Simulation summary

DFT-HSE06 run on Zr2MoRh (Fm-3m) finished: lowest optical phonon frequency at Γ (imaginary shown as negative) = 172.2 cm^-1
PET-OMat-S (machine-learned potential) run on Ge2NiTa (P4/mmm, no. 123) finished: volume = 14.9 A^3/atom
DFT-r2SCAN run on B2CS (I-42d, no. 122) finished: calculated energy gap = 1.64 eV
DFT-r2SCAN run on Cd6SSeTe4 (P3m1, no. 156) finished: lowest optical phonon frequency at Γ (imaginary shown as negative) = 19.04 cm^-1, directionally averaged lattice thermal conductivity κL at 300 K = 3.403 W m⁻¹ K⁻¹, κ_lat ⊥ c at 300 K = 3.729 W m⁻¹ K⁻¹, isotopically pure lattice thermal conductivity κ_pure at 300 K, averaged over x, y and z = 3.439 W m⁻¹ K⁻¹
rigid-ion Morse (force field) run on CaMnO6Si2 (R-3, no. 148), -3% axial strain in the [11-20] direction finished: strain-induced change in total energy = 4.487 meV atom⁻¹, σ (uniaxial, tension positive) = -3.797 GPa
DFT-HSE06 run on Pd2Cu2InSn (I4mm) finished: bulk modulus K = 113 GPa
SOGGA run on Zr3Zn2In (P4/mmm) finished: volume = 18.8 A^3/atom
DFT-HSE06 run on BaO3Sc (Pm-3m, no. 221) finished: volume = 14.5 A^3/atom
DFT (LDA) run on CdHgTe8Zn6 (P3m1, no. 156) finished: calculated energy gap = 0.35 eV
DFT-HSE06 run on AlInLi2Se4 (I-42m, no. 121) finished: lattice parameter along the a axis = 5.687 Å, unit-cell parameter c = 12.09 Å, density ρ = 4.004 g/cm^3, average nearest-neighbour interatomic distance = 2.460 Å, average distance d_avg from Se to the 4 nearest atoms = 2.518 Å
r²SCAN+rVV10+SOC run on Al2Y3Zn (P4/mmm, no. 123) finished: volume = 22.9 A^3/atom
vdW-DF-cx run on O2SrZn (P3_121, no. 152) finished: electron effective mass = 0.35 m_0